Calculated properties

BaPbCl4 [P4/mmm] was studied in r²SCAN+rVV10, where its average electron effective mass equals 0.46 m₀.
Within r2SCAN meta-GGA, NbMnIrAl [F-43m] is found to have an elastic stiffness constant C11 of 407 GPa, an elastic stiffness constant C12 of 160 GPa and an elastic stiffness constant C44 of 133 GPa.